Calculated properties

1. AlTiSb2 (P-4m2): WC formation energy per atom 0.1 eV per atom
2. Sn5SeTe4 (C2/m): DFT-PBE formation energy per atom -0.3 eV per atom
3. NbMoS3Se (Pm): r2SCAN+rVV10 formation energy per atom -1.1 eV per atom
4. Janus SnSSe (P3m1): DFT (LDA) formation energy per atom -0.4 eV per atom